## In4NAs3 [Amm2], neutral In vacancy (next to 2 N), 32-atom cell
hybrid DFT (HSE06) results
near-Fermi-level density of states (DOS, window half-width ≈ 0.4 eV): 0.306 states/eV per atom